Calculated properties

optB86b-vdW run on orthorhombic BaO6Ru2(100) surface [Pbam], 12.0 Å thin film finished: vacuum work function = 4.80 eV
HSE06 run on orthorhombic GaGe2Ir(110) surface [Cmcm], 3.6 Å thin film finished: vacuum work function = 4.36 eV
HSE06 run on tetragonal Ru2Ti3(101) surface [P4/mmm], 9.0 Å thin film finished: vacuum work function = 3.72 eV
HSE06 run on tetragonal BaPdSn3(100) surface [I4mm], 4.9 Å thin film finished: vacuum work function = 3.83 eV